{"compound": "oxidation in aqueous solution of the Si-Si bond in Si(OH)-Si at a corner atom of a ten-silicon-atom cage capped with H, mimicking a (111) face, by ClO⁻ ions", "system": "etchant conc. 1 M, single-step oxidation, 3 added explicit H₂O", "method": "ωB97M-V/SMD//B3LYP-D4", "remark": "this method missed its lab check; the change with temperature is unreliable; only the oxidant's O transfer was searched, and its Cl transfer may be much faster", "Gibbs free energy barrier at 80 °C (largest rise from the reactants or any preceding minimum) [kJ/mol]": 47.8, "base-10 logarithm of the per-bond Eyring rate in s⁻¹ at 80 °C and an etchant concentration of 1 mol L⁻¹": 5.8}
{"compound": "OH⁻-induced splitting of Si(OSiH3)F2-OSiH3 (SiO2 model cluster) at its Si–O bond under aqueous conditions", "system": "1 extra explicit H2O, 1 M etchant, associative mechanism", "method": "ωB97M-V/SMD//B3LYP-D4", "remark": "this method missed its lab check; the change with temperature is unreliable; with so few waters the barrier may be far off", "Gibbs free energy barrier at 80 °C (largest rise from the reactants or any preceding minimum) [kJ/mol]": 65.8, "base-10 logarithm of the per-bond Eyring rate in s⁻¹ at 80 °C and an etchant concentration of 1 mol L⁻¹": 3.1}
{"compound": "Si–Si bond of the Si cluster Si(SiH3)3–SiH3 oxidized by aqueous H2O2 in the presence of F⁻", "system": "microsolvated by 3 additional waters, 1 M etchant with its components preassociated, oxidation via a stepwise route", "method": "ωB97M-V/SMD//B3LYP-D4", "remark": "this method missed its lab check; the change with temperature is unreliable", "Gibbs free energy barrier at 80 °C (largest rise from the reactants or any preceding minimum) [kJ/mol]": 94.7, "decadic logarithm of the Eyring–Polanyi rate per bond in s⁻¹ at 80 °C with the pre-formed etchant complex at 1 mol dm⁻³": -1.1}
{"compound": "aqueous cleavage of the Si-O bond of Si(OH)2-O in the ring Si(OH)2O(SiH2O)2 (a cluster model of strained SiO2) by F⁻ with NH4⁺", "system": "reactants plus 3 explicit H2O, preformed etchant complex conc. 1 M, associative mechanism", "method": "ωB97M-V/SMD//B3LYP-D4", "remark": "this method missed its lab check; the change with temperature is unreliable", "Gibbs free energy barrier at 80 °C (largest rise from the reactants or any preceding minimum) [kJ/mol]": 57.7, "decadic logarithm of the Eyring–Polanyi rate per bond in s⁻¹ at 80 °C with the pre-formed etchant complex at 1 mol dm⁻³": 4.3}
{"compound": "H3O⁺-mediated Sn–O bond hydrolysis in Sn(OH)F2–OSn(OH)3 (SnO2 cluster model) in aqueous solution", "system": "hydrolytic pathway, 1 M etchant, 3 added explicit waters", "method": "ωB97M-V/SMD//B3LYP-D4", "remark": "this method missed its lab check; the change with temperature is unreliable; the metal has fewer neighbors than in many solids, so may react far more easily than its film; the metal may hold too few waters; ωB97M-V's barriers on metals are below measured ones; forms with a further bridge, which can be much lower, were left out", "Gibbs free energy barrier at 80 °C (largest rise from the reactants or any preceding minimum) [kJ/mol]": 63.5, "base-10 logarithm of the per-bond Eyring rate in s⁻¹ at 80 °C and an etchant concentration of 1 mol L⁻¹": 3.5, "Gibbs free energy barrier at 160 °C (largest rise from the reactants or any preceding minimum) [kJ/mol]": 65.1, "base-10 logarithm of the per-bond Eyring rate in s⁻¹ at 160 °C and an etchant concentration of 1 mol L⁻¹": 5.1}
{"compound": "aqueous Si(CH3)2(NH2)-NHSiH3 + H3PO4 + H3O⁺ reaction (Si–N cleavage, SiCN cluster model)", "system": "reactants plus 3 explicit H2O, preformed etchant complex conc. 1 M, associative mechanism", "method": "ωB97M-V/SMD//B3LYP-D4", "remark": "this method missed its lab check; the change with temperature is unreliable; the vibrations don't confirm a saddle; ωB97M-V's Si-N barriers are far below those from measured etch rates", "Gibbs free energy barrier at 80 °C (largest rise from the reactants or any preceding minimum) [kJ/mol]": 21.3, "decadic logarithm of the Eyring–Polanyi rate per bond in s⁻¹ at 80 °C with the pre-formed etchant complex at 1 mol dm⁻³": 9.7, "Gibbs free energy barrier at 160 °C (largest rise from the reactants or any preceding minimum) [kJ/mol]": 21.6, "decadic logarithm of the Eyring–Polanyi rate per bond in s⁻¹ at 160 °C with the pre-formed etchant complex at 1 mol dm⁻³": 10.3}
{"compound": "the aqueous cleavage of the Si-N bond of Si(OSi(OH)3)(OH)2-NHSiH3 (a cluster model of nitride with silica on it) by H2F3⁻", "system": "3 further explicit waters, etchant at 1 mol/L, associative path", "method": "ωB97M-V/SMD//B3LYP-D4", "remark": "this method missed its lab check; the change with temperature is unreliable; ωB97M-V's Si-N barriers are far below those from measured etch rates", "Gibbs free energy barrier at 80 °C (largest rise from the reactants or any preceding minimum) [kJ/mol]": 47.4, "base-10 logarithm of the per-bond Eyring rate in s⁻¹ at 80 °C and an etchant concentration of 1 mol L⁻¹": 5.9}
{"compound": "aqueous oxidation of the Ge-Ge bond of Ge(OH)2-Ge on an edge of a ten-atom cage cut from germanium and capped with H, as on a (100) face (a cluster model of germanium) by HO2⁻", "system": "extra explicit H2O: 3, etchant: 1 mol/L, reaction type: multistep oxidation", "method": "ωB97M-V/SMD//B3LYP-D4", "remark": "this method missed its lab check; the change with temperature is unreliable; ωB97M-V's barriers for Ge and SiGe are far above those from measured etch rates", "Gibbs free energy barrier at 80 °C (largest rise from the reactants or any preceding minimum) [kJ/mol]": 78.4, "base-10 logarithm of the per-bond Eyring rate in s⁻¹ at 80 °C and an etchant concentration of 1 mol L⁻¹": 1.3}
{"compound": "aqueous cleavage of the Si-Si bond of SiH(OSiH3)2-SiH3 (a cluster model of silicon's native oxide) by water (helped by NH3)", "system": "associative attack at 1 molar etchant, with 3 more water molecules included explicitly", "method": "ωB97M-V/SMD//B3LYP-D4", "remark": "this method missed its lab check; the change with temperature is unreliable", "Gibbs free energy barrier at 80 °C (largest rise from the reactants or any preceding minimum) [kJ/mol]": 63.1, "base-10 logarithm of the per-bond Eyring rate in s⁻¹ at 80 °C and an etchant concentration of 1 mol L⁻¹": 3.5}
{"compound": "the aqueous oxidation of the Al-Sb bond of AlCl2(H2O)-SbH2 (a cluster model of AlSb) by Br2", "system": "3 further explicit waters, etchant at 1 mol/L, one-step oxidation", "method": "ωB97M-V/SMD//B3LYP-D4", "remark": "this method missed its lab check; the change with temperature is unreliable; rough, as its top isn't a saddle; the metal has fewer neighbors than in many solids, so may react far more easily than its film; the metal may hold too few waters; ωB97M-V's barriers on metals are below measured ones", "Gibbs free energy barrier at 80 °C (largest rise from the reactants or any preceding minimum) [kJ/mol]": 19.7, "base-10 logarithm of the per-bond Eyring rate in s⁻¹ at 80 °C and an etchant concentration of 1 mol L⁻¹": 9.9}
{"compound": "aqueous Sn-O scission with H3PO4 as the etching species (Sn(OH)3-OSn(OH)3 cluster for SnO2)", "system": "extra explicit waters: 6, etchant: 1 M, path: new group binds to the metal first", "method": "ωB97M-V/SMD//B3LYP-D4", "remark": "this method missed its lab check; the change with temperature is unreliable; the metal has fewer neighbors than in many solids, so may react far more easily than its film; the metal may hold too few waters; ωB97M-V's barriers on metals are below measured ones; forms with a further bridge, which can be much lower, were left out", "Gibbs free energy barrier at 80 °C (largest rise from the reactants or any preceding minimum) [kJ/mol]": 64.2, "base-10 logarithm of the per-bond Eyring rate in s⁻¹ at 80 °C and an etchant concentration of 1 mol L⁻¹": 3.4, "Gibbs free energy barrier at 160 °C (largest rise from the reactants or any preceding minimum) [kJ/mol]": 63.7, "base-10 logarithm of the per-bond Eyring rate in s⁻¹ at 160 °C and an etchant concentration of 1 mol L⁻¹": 5.3}
{"compound": "the aqueous oxidation of the Si-H bond of SiH(SiH3)2-H (a cluster model of silicon) by H2O2", "system": "2 further explicit waters, etchant at 1 mol/L, multistep oxidation", "method": "ωB97M-V/SMD//B3LYP-D4", "remark": "this method missed its lab check; the change with temperature is unreliable", "Gibbs free energy barrier at 80 °C (largest rise from the reactants or any preceding minimum) [kJ/mol]": 150.8, "base-10 logarithm of the per-bond Eyring rate in s⁻¹ at 80 °C and an etchant concentration of 1 mol L⁻¹": -9.4}
{"compound": "wet-etch step in which aqueous HF2⁻ and NH4⁺ together break the Si-N bond of the SiCN model Si(CH2SiH3)(OH)2-NHSiH3", "system": "reactants plus 3 explicit H2O, preformed etchant complex conc. 1 M, associative mechanism", "method": "ωB97M-V/SMD//B3LYP-D4", "remark": "this method missed its lab check; the change with temperature is unreliable; ωB97M-V's Si-N barriers are far below those from measured etch rates", "Gibbs free energy barrier at 80 °C (largest rise from the reactants or any preceding minimum) [kJ/mol]": 69.3, "decadic logarithm of the Eyring–Polanyi rate per bond in s⁻¹ at 80 °C with the pre-formed etchant complex at 1 mol dm⁻³": 2.6}
{"compound": "aqueous cleavage of the Si-C bond of SiF3-CH2SiH3 (a cluster model of SiC or SiCO) by F⁻ with NH4⁺", "system": "reactants plus 3 explicit H2O, preformed etchant complex conc. 1 M, associative mechanism", "method": "ωB97M-V/SMD//B3LYP-D4", "remark": "this method missed its lab check; the change with temperature is unreliable", "ΔG‡ at 80 °C (maximum rise in G from the reactants or any prior on- or off-path minimum) [kJ/mol]": 123.7, "decadic logarithm of the Eyring–Polanyi rate per bond in s⁻¹ at 80 °C with the pre-formed etchant complex at 1 mol dm⁻³": -5.4}
{"compound": "aqueous Al-As scission with H3PO4 as the etching species (Al(OH)2(H2O)-AsH2 cluster for AlAs)", "system": "extra explicit waters: 3, etchant: 1 M, path: new group binds to the metal first", "method": "ωB97M-V/SMD//B3LYP-D4", "remark": "this method missed its lab check; the change with temperature is unreliable; the metal has fewer neighbors than in many solids, so may react far more easily than its film; the metal may hold too few waters; ωB97M-V's barriers on metals are below measured ones", "Gibbs free energy barrier at 80 °C (largest rise from the reactants or any preceding minimum) [kJ/mol]": 57.6, "base-10 logarithm of the per-bond Eyring rate in s⁻¹ at 80 °C and an etchant concentration of 1 mol L⁻¹": 4.3, "Gibbs free energy barrier at 160 °C (largest rise from the reactants or any preceding minimum) [kJ/mol]": 60.0, "base-10 logarithm of the per-bond Eyring rate in s⁻¹ at 160 °C and an etchant concentration of 1 mol L⁻¹": 5.7}
{"compound": "aqueous cleavage of the Si-C bond of Si(OH)2F-CH2SiH3 (a cluster model of SiC or SiCO) by water (helped by NH3)", "system": "associative attack at 1 molar etchant, with 3 more water molecules included explicitly", "method": "ωB97M-V/SMD//B3LYP-D4", "remark": "this method missed its lab check; the change with temperature is unreliable", "Gibbs free energy barrier at 80 °C (largest rise from the reactants or any preceding minimum) [kJ/mol]": 138.9, "base-10 logarithm of the per-bond Eyring rate in s⁻¹ at 80 °C and an etchant concentration of 1 mol L⁻¹": -7.7}